Crystal; Case; Theory; Remark; Result
bare C54-TiSi2(001); P atom (bonded to 3 Cl, and to Ti of the surface) of intact adsorbed PCl3, coverage 0.64 per nm²; RPBE ΔSCF on r2SCAN+rVV10 geometries; "not checked against measurements; the thin slab distorts; the surface is metastable, as it has a lower form; at best metastable, as a reacted form is lower"; E_B(P 2p3/2) + Φ(adsorbate-free surface) − E_B(P 2p3/2 of P bonded to 3 Cl in gas-phase PCl3) -4.15 eV
Mo(110) slab with a p(2×1) array of O adatoms in threefold-coordinated hollows (½ monolayer); "P atom (in C4H10O3P; bonded to 3 O and C) of reacted BuPO3H2 (split into C4H10O3P (on Mo) and H (on O)), coverage 0.55 per nm²"; RPBE ΔSCF on r2SCAN+rVV10 geometries; "not checked against measurements; other products may be lower"; core-level P 2p3/2 binding-energy shift (relative to P bonded to 3 O and C in gaseous BuPO3H2, after adding the adsorbate-free surface's work function) -0.68 eV